DFT results

melt-quenched amorphous InGaZnO₄ (quench rate 270 K/ps), In atom (with a share of the trapped electrons; neighbours O at 2.10, 2.24 and 2.25 Å; nearest metal Zn at 3.02 Å; 3.65 Å from the defect) at interstitial H (charge -1; as a hydroxyl; nearest metals Zn at 2.2 Å, Zn at 2.3 Å, In at 2.5 Å, In at 2.6 Å and In at 2.7 Å) by r2SCAN (remark: not checked against measurements; a learned potential made the glass; metals trap two of the electrons, and in HSE06 such forms are almost never as stable as charge +1; includes a lasting rearrangement of the glass; without the cell's charged background, about 0.2 eV higher per unit of positive charge; with the core hole its sign may differ) -> In 1s BE shift (initial state only) vs. mean In BE of the defect-free film 0.25 eV, initial-state indium 1s core-electron binding energy minus that of the same atom without the defect 0.20 eV
Rh (metallic rhodium) [Fm3̄m], chlorine in an interstitial position (Clᵢ), at 1 bar Cl₂, assuming no compound formation by r2SCAN+rVV10 on rescaled r2SCAN geometries (remark: not checked against measurements; the small cell strains the interstitial, raising its energy) -> log10 of the chlorine solubility (atoms per host atom) at 100 °C -76.6, log10 of the chlorine solubility (atoms per host atom) at 400 °C -44.7, log10 of the chlorine solubility (atoms per host atom) at 800 °C -29.9